PtHfO4 [Cmmm], temperature: 300 by Boltzmann equation in PET-MAD, on a structure that the potential relaxed and DFT didn't → relative coherence contribution to the lattice thermal conductivity at 300 K (BTE, machine-learned potential) 0.31 %, relative contribution of four-phonon processes to the scattering of heat-carrying modes at 300 K, from the Boltzmann transport equation with a machine-learned potential 4.5 %, mean free path above which phonons carry half of the heat at 300 K (Boltzmann transport, machine-learned potential) 106.0 nm, lattice thermal conductivity along the a axis at 300 K from the Boltzmann transport equation with a machine learning interatomic potential 34.21 W/(m K), BTE-calculated LTC along the b axis at 300 K using a machine-learning force field (MLFF) 25.68 W/(m K), c-axis lattice thermal conductivity at 300 K from the Boltzmann transport equation with a machine-learned potential 62.10 W/(m K)
(210)-oriented ordered BeSe0.25S0.75 surface [P-43m] by r2SCAN+rVV10 → surface energy per unit area 1.40 J m⁻²
MgPdAs [I4/mmm] by linear response in r2SCAN → electron-phonon coupling constant λ (r2SCAN) 0.28
Ba6Mg12Bi11Sb [P31m], wavelength: 980, thickness: 1000, diameter: 20, bias: 1, gap: HSE06, bands: hse06 by AMSET (on HSE06's bands) → μe in the photodiode 162.6 cm²/Vs, hole drift mobility in the photodiode 162.5 cm²/Vs
Fe3Co9Si3B [I4mm] by r2SCAN → modulus of rigidity 113 GPa, elastic modulus 294 GPa
RbIrTaO6 [P4122] by HSE06 → calculated lowest direct bandgap 1.71 eV
InNb2O6 [C2/m] by r2SCAN → heat of formation -2.52 eV/atom
NaGeTe2 [P2/m] by r2SCAN → crystal density 4.41 g/cm³, E_compound − E_competing phases 15 meV per atom, atomisation energy per atom 2.89 eV/atom, N(EF) 0.03 per eV per atom
Y4Ga2O9 [P21/c] by r2SCAN → heat of formation -3.28 eV/atom
LaB3O6 [C2/c] by HSE06 → calculated E_gap 7.40 eV
Ti3NiN [Cmcm], start: r²SCAN by G₀W₀@r2SCAN → τe at 2 eV (G₀W₀) 4.5 fs, electron IMFP at 2 eV (G0W0) 1.0 nm, G0W0 quasiparticle lifetime of holes 2 eV below the Fermi level 5.6 fs, G0W0 hole inelastic mean free path at 2 eV 0.9 nm, electron IMFP at 5 eV (G0W0) 0.2 nm
Cu3RuO6 [R-3] by r2SCAN → calculated E_gap 0.00 eV
LiGaSb4 [F222] by G₀W₀@r2SCAN → one-shot GW gap Eg to which the spectrum is adjusted 0.85 eV, calculated G0W0 band gap 0.85 eV
trifluorosulfonium tetrafluoroborate ((SF3)(BF4)) [I-4], (110)-oriented surface by r2SCAN+rVV10 → E_vac − E_VBM 9.58 eV
LaTiN2 [Pnma], double counting: following, bands: r2scan, kelvin: 600, wavelength: 5000 by r2SCAN+DMFT at 600 K with no U on the anions → Eg from paramagnetic DMFT optics 0.0 eV, reflectivity at 5000 nm (DMFT) 86 %, absorption coefficient at a wavelength of 5000 nm from dynamical mean-field theory 25.3 per μm, DMFT optical conductivity integrated up to 0.5 eV, normalized to the band-structure value 98 %, solar absorptivity of the planar metal surface from dynamical mean-field theory 61 %, light transmittance τv (metal film, thickness 10 nm, DMFT) 52 %
NiZnAs [F-43m], spin-orbit: if heavy by r2SCAN → ω_log (r2SCAN, with any SOC correction) 11.3 meV, clean-limit London penetration depth (r2SCAN, with any spin-orbit correction) 41 nm, coherence length ξ of the defect-free superconductor from r2SCAN, with any correction for spin-orbit interaction 131 nm, relative spread of the superconducting gap over the Fermi surface (r2SCAN, with any SOC correction) 37 %, r2SCAN λ⟨ω²⟩ with spin-orbit correction where applied 183 meV²
YNbN2 [I41/amd] by HSE06 → calculated E_gap 0.00 eV
Y2Sc4Si6O21 [C2/m] by r2SCAN, quasi-harmonic to first order → c-axis CTE at 300 K (r2SCAN) 0.8 10⁻⁶/K
TbInF4 [P3m1], (0001) surface by r2SCAN → surface energy per unit area 0.00 J m⁻²
chromium diboride (CrB2) [P63/mmc] by r2SCAN (remark: the magnetic order is undecided) → net spin moment 0.00 μ_B/atom
Ba6SrBi3F8 [Pbam], (101) surface by r2SCAN+rVV10 → surface energy per unit area 0.66 J m⁻²
ordered SnSe0.5S0.5 [Pmc21] by r2SCAN+rVV10 → heat of formation -0.49 eV/atom
BeB2N2 [P3m1] by r2SCAN → modulus of rigidity 218 GPa, elastic modulus 521 GPa
MgPtO3 [R-3] by HSE06 → cell volume per atom 10.7 Å³ per atom